Simulation summary

| formula | symmetry | case | method | substitution energy [eV] |
|---|---|---|---|---|
| strontium monofluorophosphate | P2_1/c | substitutional sulfur on the fluorine site (SF), on 1 of 4 sublattice sites | SevenNet-0 (machine-learned potential) | 4.9 |